- MoCo in R3̄m: WC (remark: not the ground state) energy of formation 0.26 eV per atom
- ZrAuSn in P6̄m2: PET-OMAD-S (machine-learned potential) shear modulus (Hill average) 47.49 GPa, Young's modulus (Hill average) 125.6 GPa, energy relative to the Pnma structure 23.04 meV/atom, Poisson's ratio (Hill average) 0.322, longitudinal speed of sound in a polycrystal 4.023 km/s, transverse speed of sound in a polycrystal 2.060 km/s
- LaHfSbO6 in P312: r2SCAN bulk modulus 141 GPa
- CrSn₄C₅ in P3m1: r2SCAN+SOC net moment 0.20 μB per atom
- CsOsF₆ in R3̄m: AM05 (remark: doubtful) mean electron mass 5.44 electron masses
- Nb₅P in Cmmm: PET-OMat-S (machine-learned potential) energy of formation -0.22 eV per atom
- RuRh4Ni5 in P3m1, +2.25% biaxial strain in the (0001) plane: PET-OMat-S (machine-learned potential) energy relative to the unstrained cell 14.92 meV/atom, mean in-plane stress, positive in tension 7.925 GPa
- LiVRuSi in F4̄3m: SG4 (remark: doubtful: the gap is so narrow that the bands may be crossed or inverted) theoretical band gap 0.12 eV